According to LDA, C4N4S5Sc2 (C2/m) (remark: without LO-TO splitting) has a highest phonon wavenumber at q = 0 (without LO–TO splitting) of 2154 cm^-1.